Simulation summary

Na4ZnU3N8 (R-3m) was studied in r2SCAN shifted to the HSE06 gap, where its calculated offset of the absorption onset above the band gap equals 0.20 eV, its direct-transition absorption onset at α = 10 × 10⁴ cm⁻¹ equals 3.25 eV, its optical absorption coefficient for vertical transitions at a wavelength of 589 nm equals 0.00 per μm and its ideal solar conversion efficiency of a 0.5 micron thick PV cell without phonon-assisted absorption equals 9.3 %.